Simulation summary

Pb4SnTe5 (C2/m); PBEsol; mean separation ⟨d⟩ between tellurium and its 6 closest neighbors: 3.207 Å
Pb4TeS2Se (Pmmm); r²SCAN; mean separation ⟨d⟩ between tellurium and its 6 closest neighbors: 3.145 Å
ordered SnSe0.5Te0.25S0.25 (C2/m); PBEsol; mean separation ⟨d⟩ between tellurium and its 6 closest neighbors: 3.088 Å; mean separation ⟨d⟩ between sulfur and its 6 closest neighbors: 2.920 Å
SnGeTeSe (Cm); r²SCAN; mean separation ⟨d⟩ between tellurium and its 6 closest neighbors: 3.098 Å; mean separation ⟨d⟩ between selenium and its 6 closest neighbors: 3.047 Å